Calculated properties

Task: estimate the r²SCAN+rVV10 result for the reaction SiCl2(g) + H* → SiHCl2* (insertion in a surface bond) at a surface Ge atom next to Ge on Si(001)-(2×1)-H surface (lateral cell area of 2.36 nm²).
Answer: Si-Ge internuclear distance across the new bond in the optimized product structure 2.38 Å and Si-H internuclear distance across the new bond in the optimized product structure 1.48 Å